Calculated properties

Hg2NbF6 (P-31m), neutral Nb-on-Hg antisite, 27-atom cell
functional: hybrid DFT (HSE06)
density of states within about 0.4 eV of the Fermi level: 0.169 states/eV per atom

Ti2RuAu (P4/mmm), Zr substituting for Ti, 1 in 16
functional: rev-vdW-DF2
density of states within about 0.4 eV of the Fermi level: 0.937 states/eV per atom

Mo4Ni3 (P6/mmm), Cu substituting for Ni, 8.33% Cu
functional: DFT-PBEsol
density of states within about 0.4 eV of the Fermi level: 1.100 states/eV per atom

L12 CrPt3 (Pm-3m), Al substituting for Pt, 1 in 24
functional: hybrid DFT (HSE06)
density of states within about 0.4 eV of the Fermi level: 0.541 states/eV per atom
spin polarisation near the Fermi level: 26.44 %
largest spin moment on one atom: 3.414 μB

triclinic Bi2Ba5P (#2), neutral V_Bi defect, 32-atom supercell
functional: r2SCAN+SOC
density of states within about 0.4 eV of the Fermi level: 0.635 states/eV per atom

trigonal PtLaMg (#157), neutral C_i defect, 27-atom supercell
functional: r2SCAN+SOC
density of states within about 0.4 eV of the Fermi level: 0.629 states/eV per atom

hexagonal V2Hf3Ge3 (#193)
functional: vdW-DF2
density of states within about 0.4 eV of the Fermi level: 0.634 states/eV per atom

TiVSi4 (C2/m)
functional: GAM
density of states within about 0.4 eV of the Fermi level: 0.496 states/eV per atom

tetragonal Rh3Ir (#139)
functional: vdW-DF-cx
density of states within about 0.4 eV of the Fermi level: 1.229 states/eV per atom

orthorhombic Al4Pt2TaTi (#25), neutral V_Al defect (site 3 of 4), 32-atom supercell
functional: hybrid DFT (HSE06)
density of states within about 0.4 eV of the Fermi level: 0.530 states/eV per atom

triclinic Ge2Sn3SiC6 (#1)
functional: DFT (r2SCAN)
density of states within about 0.4 eV of the Fermi level: 0.063 states/eV per atom

LuPtAl (Pnma), neutral C interstitial, 24-atom cell
functional: DFT-PBEsol
density of states within about 0.4 eV of the Fermi level: 0.459 states/eV per atom